Calculated properties

When the gas-phase ligand exchange ScCl3 + Ga(CH3)3 → Sc(CH3)Cl2 + Ga(CH3)2Cl is calculated with ωB97X-D3(BJ), the first reactant's reacting Sc–Cl bond length is 2.27 Å, the MBO(Sc–Cl) for the reacting bond in the first reactant is 1.09, the Hirshfeld partial charge on the Sc atom of the first reactant is 0.70 e, the R_Ga–C (reacting bond in reactant 2) is 1.97 Å, the Mayer bond order of the reacting Ga-C bond in the second reactant is 1.03 and the Hirshfeld partial charge on the Ga atom of the second reactant is 0.52 e.